We ran BLYP on orthorhombic SrCaTiSnO6 [Pmmm] and found that its CBM effective mass is 0.37 mₑ.